Relaxed structures from a DFT study of these cases:
- a layer of atomic F on the Al/Ru-terminated RuAl(110) surface; 5.3 F atoms/nm²
- subsurface interstitial F under the Al/Ru-terminated RuAl(110) surface
- inward diffusion of F at the Al/Ru-terminated RuAl(110) surface
- outward diffusion of F at the Al/Ru-terminated RuAl(110) surface
- the transition state for diffusion of F into the Al/Ru-terminated RuAl(110) surface

They can include metastable forms, forms that only their symmetry keeps from distorting, and reference structures, such as a clean host or a free molecule. Many lattices were held, and may come from another functional. Learned potentials proposed many of the starting structures, and made any amorphous part.

A slab (36 Al, 4 F and 36 Ru atoms), relaxed in rev-vdW-DF2 with the first 24 atoms held:
76
Lattice="8.9748 0 0 -2.9916 8.4615 0 0 0 24.1" pbc="T T F"
Ru 4.487 0 5.5
Al 1.994 0.705 5.5
Ru -0.499 1.41 5.5
Al 5.983 2.115 5.5
Ru 3.49 2.821 5.5
Al 0.997 3.526 5.5
Ru -1.496 4.231 5.5
Al 4.986 4.936 5.5
Ru 2.493 5.641 5.5
Al 0 6.346 5.5
Ru -2.493 7.051 5.5
Al 3.989 7.756 5.5
Al 0 0 7.615
Ru 6.482 0.705 7.615
Al 3.989 1.41 7.615
Ru 1.496 2.115 7.615
Al -0.997 2.821 7.615
Ru 5.485 3.526 7.615
Al 2.992 4.231 7.615
Ru 0.499 4.936 7.615
Al -1.994 5.641 7.615
Ru 4.487 6.346 7.615
Al 1.994 7.051 7.615
Ru -0.499 7.756 7.615
Ru 4.487 0.001 9.717
Al 1.993 0.707 9.704
Ru -0.498 1.409 9.739
Al 5.987 2.114 9.707
Ru 3.491 2.822 9.718
Al 0.996 3.524 9.709
Ru -1.497 4.232 9.739
Al 4.985 4.941 9.707
Ru 2.491 5.64 9.717
Al 0 6.346 9.709
Ru -2.494 7.052 9.739
Al 3.989 7.756 9.704
Ru 6.499 0.7 11.821
Al 3.992 1.408 11.81
Ru 1.485 2.108 11.825
Ru 5.495 3.532 11.812
Al 2.989 4.237 11.812
Ru 0.484 4.929 11.824
Ru 4.491 6.36 11.826
Al 1.988 7.049 11.812
Ru -0.519 7.757 11.818
Al 8.972 0.002 11.909
Al 7.975 2.821 11.896
Al 6.977 5.637 11.896
Al 1.984 0.698 13.925
Al 5.977 2.098 13.881
Ru 3.49 2.826 13.89
Al 0.992 3.505 13.908
Al 4.963 4.948 13.883
Ru 2.473 5.642 13.917
Al -0.023 6.363 13.895
Al 3.97 7.751 13.938
Ru 1.495 8.455 13.898
Ru 8.47 1.42 14.066
Ru 7.463 4.225 14.083
Ru 6.479 7.041 14.057
Ru 5.429 3.515 15.909
Ru 0.635 5.016 15.938
Ru 6.416 0.763 16.001
Al 4.024 1.434 15.958
Ru 1.607 2.15 16.006
Al 3.004 4.195 16.002
Ru 4.422 6.248 15.995
Al 2.071 7.117 16.021
Ru -0.357 7.777 16.01
Al 5.851 8.386 16.106
Al -1.89 5.677 16.249
Al -0.877 2.901 16.273
F 1.004 0.385 17.409
F 7.27 4.191 17.443
F 6.057 6.432 17.549
F 7.712 1.691 17.568

A slab (36 Al, 4 F and 36 Ru atoms), relaxed in rev-vdW-DF2 with the first 24 atoms held:
76
Lattice="8.9748 0 0 -2.9916 8.4615 0 0 0 24.1" pbc="T T F"
Ru 4.487 0 5.5
Al 1.994 0.705 5.5
Ru -0.499 1.41 5.5
Al 5.983 2.115 5.5
Ru 3.49 2.821 5.5
Al 0.997 3.526 5.5
Ru -1.496 4.231 5.5
Al 4.986 4.936 5.5
Ru 2.493 5.641 5.5
Al 0 6.346 5.5
Ru -2.493 7.051 5.5
Al 3.989 7.756 5.5
Al 0 0 7.615
Ru 6.482 0.705 7.615
Al 3.989 1.41 7.615
Ru 1.496 2.115 7.615
Al -0.997 2.821 7.615
Ru 5.485 3.526 7.615
Al 2.992 4.231 7.615
Ru 0.499 4.936 7.615
Al -1.994 5.641 7.615
Ru 4.487 6.346 7.615
Al 1.994 7.051 7.615
Ru -0.499 7.756 7.615
Al 1.996 0.71 9.701
Ru -0.498 1.41 9.732
Al 5.982 2.111 9.701
Ru 3.491 2.825 9.734
Al 0.998 3.526 9.699
Ru 7.479 4.227 9.734
Al 4.988 4.94 9.701
Ru 2.494 5.641 9.731
Al -0.001 6.341 9.701
Ru -2.492 7.055 9.734
Al 3.989 7.756 9.699
Ru 1.496 8.457 9.734
Ru 6.482 0.694 11.815
Ru 1.496 2.126 11.815
Ru 5.485 3.525 11.799
Ru 0.499 4.925 11.815
Ru 4.487 6.357 11.815
Ru -0.498 7.756 11.799
Al 0.004 0.008 11.87
Al 3.989 1.41 11.866
Al 7.974 2.812 11.87
Al 2.996 4.239 11.87
Al -1.994 5.641 11.866
Al 1.991 7.042 11.87
Al 2.003 0.7 13.855
Al 5.972 2.118 13.857
Al 0.998 3.526 13.894
Al 4.994 4.931 13.855
Al -0.011 6.349 13.857
Al 3.99 7.757 13.894
Ru 4.485 -0.001 14.016
Ru -0.498 1.411 14.004
Ru 3.492 2.819 14.015
Ru 7.476 4.23 14.016
Ru 2.494 5.642 14.005
Ru -2.491 7.05 14.015
Ru 6.638 0.822 15.935
Ru 1.345 1.999 15.933
Ru 5.488 3.531 15.91
Ru 0.655 5.053 15.935
Ru 4.337 6.229 15.934
Ru -0.495 7.762 15.91
Al 3.999 1.417 16.149
Al -1.984 5.648 16.149
Al -0.944 2.969 16.193
Al 2.947 4.082 16.195
Al 2.047 7.2 16.193
Al 5.939 8.313 16.194
F 4.336 0.071 17.481
F 3.61 2.753 17.486
F 7.328 4.302 17.48
F -2.373 6.984 17.486

A slab (36 Al, 4 F and 36 Ru atoms), relaxed in rev-vdW-DF2 with the first 24 atoms held:
76
Lattice="8.9748 0 0 -2.9916 8.4615 0 0 0 24.1" pbc="T T F"
Ru 4.487 0 5.5
Al 1.994 0.705 5.5
Ru -0.499 1.41 5.5
Al 5.983 2.115 5.5
Ru 3.49 2.821 5.5
Al 0.997 3.526 5.5
Ru -1.496 4.231 5.5
Al 4.986 4.936 5.5
Ru 2.493 5.641 5.5
Al 0 6.346 5.5
Ru -2.493 7.051 5.5
Al 3.989 7.756 5.5
Al 0 0 7.615
Ru 6.482 0.705 7.615
Al 3.989 1.41 7.615
Ru 1.496 2.115 7.615
Al -0.997 2.821 7.615
Ru 5.485 3.526 7.615
Al 2.992 4.231 7.615
Ru 0.499 4.936 7.615
Al -1.994 5.641 7.615
Ru 4.487 6.346 7.615
Al 1.994 7.051 7.615
Ru -0.499 7.756 7.615
Al 1.994 0.705 9.707
Ru -0.498 1.412 9.733
Al 5.981 2.113 9.703
Ru 3.49 2.82 9.732
Al 0.998 3.525 9.703
Ru 7.478 4.228 9.727
Al 4.986 4.936 9.703
Ru 2.493 5.643 9.727
Al -0.002 6.346 9.703
Ru -2.494 7.051 9.731
Al 3.99 7.759 9.703
Ru 1.495 8.459 9.733
Ru 6.481 0.704 11.816
Ru 1.49 2.12 11.816
Ru 5.479 3.523 11.813
Ru 0.497 4.935 11.815
Ru 4.491 6.349 11.812
Ru -0.496 7.75 11.816
Al 0 0.004 11.866
Al 3.986 1.405 11.866
Al 7.977 2.815 11.862
Al 2.992 4.229 11.857
Al 6.978 5.642 11.857
Al 1.992 7.056 11.862
Al 1.992 0.704 13.866
Al 5.974 2.127 13.879
Al 0.984 3.546 13.898
Al 4.984 4.935 13.887
Al 0.009 6.324 13.898
Al 3.994 7.743 13.879
Ru 4.487 0 14.029
Ru 8.473 1.408 14.028
Ru 3.472 2.819 14.008
Ru 7.471 4.232 13.955
Ru 2.497 5.639 13.954
Ru -2.477 7.051 14.008
Ru 6.48 0.704 15.913
Ru 1.484 2.097 15.91
Ru -0.489 7.773 15.911
Ru 5.586 3.575 15.958
Ru 0.497 4.935 16.003
Ru 4.382 6.296 15.957
Al -0.983 2.845 16.12
Al 2.984 4.205 16.124
Al -1.99 5.665 16.125
Al 1.977 7.024 16.12
Al 4.016 1.468 16.162
Al 5.954 8.402 16.161
F 4.372 0.081 17.421
F -0.394 1.324 17.42
F 3.341 2.706 17.455
F -2.35 7.163 17.455

A slab (36 Al, 4 F and 36 Ru atoms), relaxed in rev-vdW-DF2 with the first 24 atoms held:
76
Lattice="8.9748 0 0 -2.9916 8.4615 0 0 0 24.1" pbc="T T F"
Ru 4.487 0 5.5
Al 1.994 0.705 5.5
Ru -0.499 1.41 5.5
Al 5.983 2.115 5.5
Ru 3.49 2.821 5.5
Al 0.997 3.526 5.5
Ru -1.496 4.231 5.5
Al 4.986 4.936 5.5
Ru 2.493 5.641 5.5
Al 0 6.346 5.5
Ru -2.493 7.051 5.5
Al 3.989 7.756 5.5
Al 0 0 7.615
Ru 6.482 0.705 7.615
Al 3.989 1.41 7.615
Ru 1.496 2.115 7.615
Al -0.997 2.821 7.615
Ru 5.485 3.526 7.615
Al 2.992 4.231 7.615
Ru 0.499 4.936 7.615
Al -1.994 5.641 7.615
Ru 4.487 6.346 7.615
Al 1.994 7.051 7.615
Ru -0.499 7.756 7.615
Al 1.994 0.705 9.703
Ru -0.499 1.413 9.728
Al 5.981 2.115 9.701
Ru 3.489 2.821 9.733
Al 0.998 3.528 9.702
Ru 7.477 4.228 9.733
Al 4.985 4.936 9.707
Ru 2.493 5.643 9.733
Al -0.002 6.344 9.702
Ru -2.493 7.051 9.733
Al 3.989 7.757 9.701
Ru 1.494 8.459 9.728
Ru 6.48 0.705 11.814
Ru 1.499 2.12 11.813
Ru 5.487 3.518 11.814
Ru 0.496 4.936 11.816
Ru 4.481 6.354 11.815
Ru -0.506 7.752 11.813
Al 0 0 11.86
Al 3.985 1.411 11.86
Al 7.974 2.826 11.865
Al 2.991 4.237 11.868
Al 6.976 5.635 11.868
Al 1.993 7.046 11.865
Al 1.99 0.706 13.884
Al 5.992 2.091 13.898
Al 1.001 3.516 13.88
Al 4.981 4.936 13.859
Al -0.013 6.356 13.88
Al 3.972 7.782 13.898
Ru 4.474 0.001 13.958
Ru -0.494 1.411 13.958
Ru 3.504 2.823 14.013
Ru 7.474 4.232 14.032
Ru 2.489 5.641 14.031
Ru 6.46 7.049 14.014
Ru 5.489 3.547 15.91
Ru 0.497 4.937 15.913
Ru 4.476 6.327 15.91
Ru 6.478 0.707 16.007
Ru 1.39 2.066 15.959
Ru -0.401 7.809 15.957
Al 3.991 1.436 16.13
Al 7.96 2.796 16.124
Al 2.007 7.079 16.122
Al 5.974 8.44 16.13
Al 2.96 4.174 16.172
Al -1.964 5.699 16.173
F 7.361 4.311 17.428
F 2.579 5.546 17.428
F 3.615 2.923 17.461
F 6.338 6.937 17.461

A slab (36 Al, 4 F and 36 Ru atoms), relaxed in rev-vdW-DF2 with the first 24 atoms held:
76
Lattice="8.9748 0 0 -2.9916 8.4615 0 0 0 24.1" pbc="T T F"
Ru 4.487 0 5.5
Al 1.994 0.705 5.5
Ru -0.499 1.41 5.5
Al 5.983 2.115 5.5
Ru 3.49 2.821 5.5
Al 0.997 3.526 5.5
Ru -1.496 4.231 5.5
Al 4.986 4.936 5.5
Ru 2.493 5.641 5.5
Al 0 6.346 5.5
Ru -2.493 7.051 5.5
Al 3.989 7.756 5.5
Al 0 0 7.615
Ru 6.482 0.705 7.615
Al 3.989 1.41 7.615
Ru 1.496 2.115 7.615
Al -0.997 2.821 7.615
Ru 5.485 3.526 7.615
Al 2.992 4.231 7.615
Ru 0.499 4.936 7.615
Al -1.994 5.641 7.615
Ru 4.487 6.346 7.615
Al 1.994 7.051 7.615
Ru -0.499 7.756 7.615
Al 1.993 0.705 9.702
Ru -0.498 1.412 9.74
Al 5.982 2.114 9.702
Ru 3.49 2.82 9.731
Al 0.998 3.527 9.702
Ru 7.478 4.227 9.74
Al 4.987 4.934 9.704
Ru 2.494 5.643 9.727
Al -0.002 6.343 9.697
Ru -2.493 7.051 9.738
Al 3.991 7.759 9.699
Ru 1.495 8.459 9.727
Ru 6.493 0.705 11.816
Al 3.987 1.405 11.849
Ru 1.493 2.117 11.81
Ru 5.485 3.521 11.813
Al 2.991 4.233 11.849
Ru 0.485 4.938 11.815
Ru 4.492 6.355 11.809
Al 1.995 7.051 11.849
Ru -0.505 7.742 11.808
Al 0.001 0.004 11.89
Al 7.977 2.82 11.896
Al 6.975 5.633 11.889
Al 2.003 0.684 13.854
Al 5.986 2.101 13.874
Al 0.989 3.541 13.863
Al 4.973 4.945 13.863
Al -0.005 6.346 13.897
Al 3.991 7.755 13.894
Ru 3.488 2.818 13.992
Ru 2.491 5.644 13.954
Ru 6.479 7.048 14.041
Ru 1.5 8.457 13.954
Ru -0.479 1.408 14.069
Ru 7.459 4.231 14.065
Ru 6.392 0.683 15.944
Ru 1.484 2.092 15.885
Ru 5.502 3.549 15.896
Ru 0.598 4.945 15.947
Ru 4.406 6.287 15.945
Ru -0.414 7.827 15.949
Al 4.003 1.442 16.124
Al 2.997 4.204 16.125
Al 1.993 7.049 16.107
Al -0.992 2.819 16.227
Al -1.929 5.696 16.219
Al 5.946 8.412 16.22
F 3.482 2.817 17.436
F 8.451 1.389 17.5
F 7.318 4.185 17.487
F 6.408 7.017 17.526

A slab (36 Al, 4 F and 36 Ru atoms), relaxed in rev-vdW-DF2 with the first 24 atoms held:
76
Lattice="8.9748 0 0 -2.9916 8.4615 0 0 0 24.1" pbc="T T F"
Ru 4.487 0 5.5
Al 1.994 0.705 5.5
Ru -0.499 1.41 5.5
Al 5.983 2.115 5.5
Ru 3.49 2.821 5.5
Al 0.997 3.526 5.5
Ru -1.496 4.231 5.5
Al 4.986 4.936 5.5
Ru 2.493 5.641 5.5
Al 0 6.346 5.5
Ru -2.493 7.051 5.5
Al 3.989 7.756 5.5
Al 0 0 7.615
Ru 6.482 0.705 7.615
Al 3.989 1.41 7.615
Ru 1.496 2.115 7.615
Al -0.997 2.821 7.615
Ru 5.485 3.526 7.615
Al 2.992 4.231 7.615
Ru 0.499 4.936 7.615
Al -1.994 5.641 7.615
Ru 4.487 6.346 7.615
Al 1.994 7.051 7.615
Ru -0.499 7.756 7.615
Al 1.991 0.709 9.704
Ru 8.474 1.411 9.744
Al 5.98 2.111 9.699
Ru 3.486 2.82 9.73
Al 0.996 3.523 9.704
Ru 7.474 4.225 9.743
Al 4.985 4.935 9.707
Ru 2.493 5.642 9.724
Al -0.004 6.34 9.684
Ru 6.478 7.053 9.74
Al 3.988 7.76 9.701
Ru 1.493 8.456 9.724
Ru 6.502 0.71 11.824
Al 3.992 1.405 11.838
Ru 1.495 2.119 11.818
Ru 5.498 3.513 11.806
Al 2.995 4.239 11.841
Ru 0.482 4.948 11.804
Ru 4.494 6.364 11.815
Al 2.003 7.051 11.84
Ru -0.501 7.729 11.792
Al 0.007 0.006 11.9
Al -0.987 2.813 11.906
Al 6.968 5.644 11.899
Al 2.056 0.648 13.816
Al 1.001 3.591 13.845
Al 4.992 4.922 13.843
Al 5.986 2.103 13.895
Al -0.009 6.35 13.905
Al 3.988 7.776 13.907
Ru 1.521 8.457 13.937
Ru 3.491 2.818 13.976
Ru 7.463 4.232 14.042
Ru 2.515 5.661 13.962
Ru -0.436 1.405 14.142
Ru 6.454 7.059 14.09
Ru 1.347 1.999 15.817
Ru 5.461 3.55 15.907
Ru 4.356 6.217 15.901
Ru 6.429 0.702 15.976
Ru 0.612 4.965 15.96
Ru -0.443 7.836 15.961
Al 3.992 1.424 16.091
Al 2.935 4.104 16.133
Al 1.979 7.09 16.105
Al -1.027 2.907 16.203
Al -1.913 5.66 16.213
Al 5.932 8.315 16.451
F 3.583 2.814 17.431
F 7.23 4.167 17.503
F 6.314 6.765 17.565
F 7.973 0.63 17.75

A slab (36 Al, 4 F and 36 Ru atoms), relaxed in rev-vdW-DF2 with the first 24 atoms held:
76
Lattice="8.9748 0 0 -2.9916 8.4615 0 0 0 24.1" pbc="T T F"
Ru 4.487 0 5.5
Al 1.994 0.705 5.5
Ru -0.499 1.41 5.5
Al 5.983 2.115 5.5
Ru 3.49 2.821 5.5
Al 0.997 3.526 5.5
Ru -1.496 4.231 5.5
Al 4.986 4.936 5.5
Ru 2.493 5.641 5.5
Al 0 6.346 5.5
Ru -2.493 7.051 5.5
Al 3.989 7.756 5.5
Al 0 0 7.615
Ru 6.482 0.705 7.615
Al 3.989 1.41 7.615
Ru 1.496 2.115 7.615
Al -0.997 2.821 7.615
Ru 5.485 3.526 7.615
Al 2.992 4.231 7.615
Ru 0.499 4.936 7.615
Al -1.994 5.641 7.615
Ru 4.487 6.346 7.615
Al 1.994 7.051 7.615
Ru -0.499 7.756 7.615
Al 1.994 0.694 9.706
Ru 8.472 1.409 9.731
Al 5.987 2.107 9.714
Ru 3.49 2.821 9.694
Al 0.99 3.54 9.709
Ru -1.494 4.228 9.741
Al 4.991 4.943 9.712
Ru 2.491 5.651 9.711
Al -0.008 6.338 9.731
Ru -2.493 7.052 9.741
Al 3.993 7.759 9.715
Ru 1.495 8.449 9.707
Al 3.974 1.458 11.746
Ru 1.476 2.112 11.801
Ru 5.506 3.532 11.822
Al 3.008 4.186 11.751
Al 1.985 7.045 11.818
Ru 6.443 0.681 11.864
Al 7.975 2.818 11.87
Ru 0.533 4.932 11.876
Al -1.971 5.657 11.869
Ru 4.45 6.339 11.854
Ru -0.478 7.781 11.86
Al 5.978 8.451 11.866
Al 5.124 4.999 13.842
Al 1.851 0.729 13.894
Al 6.122 2.149 13.879
Al 0.909 3.412 13.924
Al 0.002 6.352 13.899
Al 4.144 7.788 13.927
Ru 4.268 0.444 14.001
Ru 8.465 1.399 14.014
Ru 2.619 5.15 14.02
Ru -1.466 4.258 14.07
Ru -2.459 7.051 14.069
Ru 3.578 2.844 14.213
F 2.491 7.248 14.578
Ru 5.422 3.537 15.88
Ru 0.746 5.036 15.929
Ru -0.294 7.861 15.924
Ru 1.431 2.042 16.003
Ru 4.477 6.072 16.039
Ru 6.551 0.928 16.115
Al -0.912 2.962 16.246
Al 5.955 8.361 16.223
Al -1.868 5.726 16.26
Al 4.026 1.43 16.523
Al 2.944 4.096 16.568
Al 2.12 7.183 16.578
F -1.481 4.372 17.524
F -2.212 7.093 17.548
F 3.264 2.656 17.814

A slab (36 Al, 4 F and 36 Ru atoms), relaxed in rev-vdW-DF2 with the first 24 atoms held:
76
Lattice="8.9748 0 0 -2.9916 8.4615 0 0 0 24.1" pbc="T T F"
Ru 4.487 0 5.5
Al 1.994 0.705 5.5
Ru -0.499 1.41 5.5
Al 5.983 2.115 5.5
Ru 3.49 2.821 5.5
Al 0.997 3.526 5.5
Ru -1.496 4.231 5.5
Al 4.986 4.936 5.5
Ru 2.493 5.641 5.5
Al 0 6.346 5.5
Ru -2.493 7.051 5.5
Al 3.989 7.756 5.5
Al 0 0 7.615
Ru 6.482 0.705 7.615
Al 3.989 1.41 7.615
Ru 1.496 2.115 7.615
Al -0.997 2.821 7.615
Ru 5.485 3.526 7.615
Al 2.992 4.231 7.615
Ru 0.499 4.936 7.615
Al -1.994 5.641 7.615
Ru 4.487 6.346 7.615
Al 1.994 7.051 7.615
Ru -0.499 7.756 7.615
Al 1.993 0.706 9.703
Ru -0.497 1.413 9.74
Al 5.983 2.113 9.702
Ru 3.491 2.821 9.731
Al 0.998 3.526 9.703
Ru 7.479 4.228 9.74
Al 4.987 4.935 9.702
Ru 2.494 5.644 9.727
Al -0.002 6.343 9.699
Ru -2.492 7.051 9.738
Al 3.991 7.759 9.696
Ru 1.495 8.458 9.728
Ru 6.498 0.701 11.814
Al 3.991 1.407 11.848
Ru 1.496 2.117 11.813
Ru 5.488 3.523 11.809
Al 2.994 4.235 11.848
Ru 0.488 4.935 11.816
Ru 4.495 6.359 11.807
Al 1.996 7.05 11.849
Ru -0.503 7.745 11.809
Al 0.007 0.006 11.89
Al -0.995 2.82 11.897
Al 6.98 5.635 11.89
Al 2.011 0.694 13.862
Al 5.994 2.097 13.862
Al 0.999 3.538 13.871
Al 4.98 4.956 13.853
Al 0.001 6.347 13.892
Al 3.996 7.755 13.9
Ru 3.493 2.821 13.99
Ru 2.49 5.643 13.954
Ru -2.487 7.053 14.043
Ru 1.499 8.456 13.954
Ru -0.476 1.408 14.067
Ru 7.464 4.229 14.072
Ru 6.383 0.696 15.95
Ru 1.476 2.089 15.892
Ru 5.498 3.547 15.881
Ru 0.586 4.955 15.94
Ru -0.417 7.81 15.943
Ru 4.403 6.272 15.951
Al 3.981 1.434 16.121
Al 2.976 4.195 16.122
Al 1.993 7.05 16.103
Al 7.968 2.814 16.235
Al -1.963 5.685 16.222
Al 5.918 8.401 16.22
F 3.479 2.814 17.432
F -0.311 1.451 17.489
F -1.42 4.252 17.502
F -2.374 7.093 17.526

A slab (36 Al, 4 F and 36 Ru atoms), relaxed in rev-vdW-DF2 with the first 24 atoms held:
76
Lattice="8.9748 0 0 -2.9916 8.4615 0 0 0 24.1" pbc="T T F"
Ru 4.487 0 5.5
Al 1.994 0.705 5.5
Ru -0.499 1.41 5.5
Al 5.983 2.115 5.5
Ru 3.49 2.821 5.5
Al 0.997 3.526 5.5
Ru -1.496 4.231 5.5
Al 4.986 4.936 5.5
Ru 2.493 5.641 5.5
Al 0 6.346 5.5
Ru -2.493 7.051 5.5
Al 3.989 7.756 5.5
Al 0 0 7.615
Ru 6.482 0.705 7.615
Al 3.989 1.41 7.615
Ru 1.496 2.115 7.615
Al -0.997 2.821 7.615
Ru 5.485 3.526 7.615
Al 2.992 4.231 7.615
Ru 0.499 4.936 7.615
Al -1.994 5.641 7.615
Ru 4.487 6.346 7.615
Al 1.994 7.051 7.615
Ru -0.499 7.756 7.615
Al 2.027 0.725 9.719
Ru -0.469 1.373 9.711
Al 6.01 2.081 9.69
Ru 3.513 2.833 9.744
Al 1.008 3.51 9.706
Ru 7.476 4.224 9.728
Al 4.987 4.98 9.69
Ru 2.485 5.644 9.746
Al -0.013 6.354 9.704
Ru -2.5 7.102 9.713
Al 3.976 7.753 9.72
Ru 1.498 8.452 9.728
Ru 5.37 3.48 11.727
Al -0.925 2.681 11.778
Ru 0.548 4.959 11.814
Al -2.035 5.792 11.768
Ru -0.494 7.755 11.843
Ru 6.487 0.714 11.858
Al 3.979 1.374 11.853
Ru 1.509 2.125 11.851
Al 2.974 4.245 11.878
Ru 4.493 6.35 11.853
Al 2.011 7.07 11.872
Al -2.984 8.46 11.966
F 7.267 4.17 12.775
Al 1.985 0.706 13.928
Al 4.892 4.975 13.904
Al 0.078 6.451 13.933
Ru 4.504 0.018 13.992
Al 5.993 2.039 13.951
Ru 3.554 2.804 14.026
Al 1.107 3.497 13.963
Ru 2.469 5.651 14.007
Al 4.025 7.772 13.97
Ru -0.487 1.484 14.082
Ru -2.428 6.962 14.162
Ru -1.325 4.415 14.872
Ru 5.687 3.65 15.913
Ru 1.498 2.027 16.05
Ru 4.414 6.267 16.028
Ru -0.368 7.88 16.032
Ru 6.503 0.699 16.087
Ru 0.614 4.981 16.102
Al 4.102 1.485 16.184
Al 3.054 4.147 16.172
Al 2.042 7.107 16.156
Al 5.967 8.413 16.207
Al -0.869 2.577 16.55
Al -1.924 5.848 16.946
F 3.552 2.774 17.511
F -2.572 7.381 17.781
F -1.426 4.994 18.348

A slab (36 Al, 4 F and 36 Ru atoms), relaxed in rev-vdW-DF2 with the first 24 atoms held:
76
Lattice="8.9748 0 0 -2.9916 8.4615 0 0 0 24.1" pbc="T T F"
Ru 4.487 0 5.5
Al 1.994 0.705 5.5
Ru -0.499 1.41 5.5
Al 5.983 2.115 5.5
Ru 3.49 2.821 5.5
Al 0.997 3.526 5.5
Ru -1.496 4.231 5.5
Al 4.986 4.936 5.5
Ru 2.493 5.641 5.5
Al 0 6.346 5.5
Ru -2.493 7.051 5.5
Al 3.989 7.756 5.5
Al 0 0 7.615
Ru 6.482 0.705 7.615
Al 3.989 1.41 7.615
Ru 1.496 2.115 7.615
Al -0.997 2.821 7.615
Ru 5.485 3.526 7.615
Al 2.992 4.231 7.615
Ru 0.499 4.936 7.615
Al -1.994 5.641 7.615
Ru 4.487 6.346 7.615
Al 1.994 7.051 7.615
Ru -0.499 7.756 7.615
Al 2.007 0.685 9.708
Ru -0.498 1.411 9.722
Al 5.98 2.163 9.691
Ru 3.477 2.822 9.749
Al 0.983 3.545 9.705
Ru -1.508 4.281 9.708
Al 4.97 4.929 9.723
Ru 2.499 5.636 9.732
Al 0.033 6.359 9.72
Ru -2.464 7.009 9.706
Al 4.022 7.722 9.687
Ru 4.513 0.01 9.753
Ru 6.36 0.654 11.723
Ru 1.555 2.15 11.81
Al -1.052 3.001 11.767
Al -2.908 8.3 11.761
Al 3.968 1.427 11.884
Ru 5.485 3.525 11.855
Al 3.006 4.255 11.88
Ru 0.503 4.933 11.859
Ru 4.495 6.36 11.856
Al 1.984 7.003 11.87
Ru -0.49 7.751 11.853
Al -1.988 5.641 11.97
F 8.309 1.355 12.696
Al 2.112 0.664 13.923
Al 5.884 2.164 13.934
Ru 4.56 0.001 13.977
Al 1.026 3.615 13.958
Al 5.011 4.944 13.953
Ru 2.509 5.645 14.003
Al 0.001 6.349 13.962
Al 3.979 7.67 13.962
Ru 3.452 2.829 14.065
Ru -2.495 7.126 14.145
Ru -1.468 4.168 14.156
Ru -0.392 1.436 14.748
Ru 6.606 0.791 16.002
Ru 5.483 3.552 16.036
Al 4.066 1.416 16.139
Ru 1.409 1.997 16.084
Ru 0.654 5.053 16.076
Ru 4.396 6.238 16.055
Ru -0.346 7.82 16.056
Al 2.978 4.154 16.207
Al -1.905 5.686 16.245
Al 2.083 7.158 16.158
Al -0.937 3.108 16.566
Al 6.043 8.182 16.561
F 3.555 2.779 17.497
F 7.127 4.215 17.733
F 6.464 6.846 17.779

A slab (36 Al, 4 F and 36 Ru atoms), relaxed in rev-vdW-DF2 with the first 24 atoms held:
76
Lattice="8.9748 0 0 -2.9916 8.4615 0 0 0 24.1" pbc="T T F"
Ru 4.487 0 5.5
Al 1.994 0.705 5.5
Ru -0.499 1.41 5.5
Al 5.983 2.115 5.5
Ru 3.49 2.821 5.5
Al 0.997 3.526 5.5
Ru -1.496 4.231 5.5
Al 4.986 4.936 5.5
Ru 2.493 5.641 5.5
Al 0 6.346 5.5
Ru -2.493 7.051 5.5
Al 3.989 7.756 5.5
Al 0 0 7.615
Ru 6.482 0.705 7.615
Al 3.989 1.41 7.615
Ru 1.496 2.115 7.615
Al -0.997 2.821 7.615
Ru 5.485 3.526 7.615
Al 2.992 4.231 7.615
Ru 0.499 4.936 7.615
Al -1.994 5.641 7.615
Ru 4.487 6.346 7.615
Al 1.994 7.051 7.615
Ru -0.499 7.756 7.615
Al 2.027 0.724 9.72
Ru -0.469 1.373 9.711
Al 6.01 2.081 9.69
Ru 3.513 2.833 9.744
Al 1.008 3.51 9.706
Ru 7.477 4.224 9.728
Al 4.986 4.98 9.69
Ru 2.486 5.644 9.747
Al -0.012 6.354 9.705
Ru -2.5 7.102 9.713
Al 3.976 7.753 9.721
Ru 1.498 8.452 9.728
Ru 5.371 3.48 11.727
Al -0.926 2.68 11.778
Ru 0.549 4.958 11.816
Al -2.034 5.793 11.768
Ru -0.493 7.754 11.843
Ru 6.486 0.713 11.859
Al 3.979 1.374 11.853
Ru 1.508 2.124 11.85
Al 2.974 4.244 11.88
Ru 4.493 6.349 11.853
Al 2.011 7.068 11.873
Al -2.984 8.459 11.965
F 7.269 4.169 12.774
Al 1.984 0.706 13.925
Al 4.89 4.975 13.907
Al 0.075 6.451 13.935
Ru 4.505 0.018 13.99
Al 5.994 2.04 13.952
Ru 3.555 2.803 14.026
Al 1.109 3.494 13.966
Ru 2.466 5.649 14.011
Al 4.023 7.769 13.971
Ru -0.486 1.482 14.082
Ru -2.43 6.962 14.161
Ru -1.317 4.408 14.865
Ru 5.694 3.654 15.914
Ru 4.407 6.268 16.028
Ru -0.371 7.887 16.031
Ru 6.503 0.698 16.085
Ru 1.501 2.019 16.055
Ru 0.617 4.98 16.106
Al 4.108 1.491 16.185
Al 3.056 4.146 16.171
Al 2.04 7.107 16.154
Al 5.967 8.409 16.209
Al -0.866 2.574 16.545
Al -1.913 5.859 16.931
F 3.55 2.772 17.512
F 6.287 7.318 17.782
F -1.299 5.044 18.315
